First-principles data

[ωB97M-V/C-PCM//B3LYP-D4] B–O bond cleavage in B(OH)₂-OSi(OH)₃ (a borosilicate glass cluster model) by NH₂O⁻ in aqueous solution, 3 added explicit waters, c(etchant) = 1 mol/L, along the associative path (remark: this method missed its lab check): effective activation Gibbs energy at 25 °C (maximum rise above the lowest preceding minimum, reactants included) = 47.2 kJ/mol, log10 of the Eyring rate constant per bond (s⁻¹) at 25 °C and 1 M etchant = 4.5
[ωB97X-D3(BJ)] NiCl₂ + SiH₂ → Ni(SiH₂Cl)Cl (insertion, gas phase) (remark: a species has a lower, rearranged form; the bond is only partly broken in the product): interatomic distance of the former Ni–Cl bond in the product = 2.25 angstrom, BO_Mayer(Ni–Cl) of the broken bond in the product = 0.46, length of the newly formed Ni–Si bond in the product = 2.08 angstrom, Mayer bond order of the product's new nickel–silicon bond = 1.04, length of the newly formed Si–Cl bond in the product = 2.15 angstrom, Mayer bond order of the product's new silicon–chlorine bond = 0.86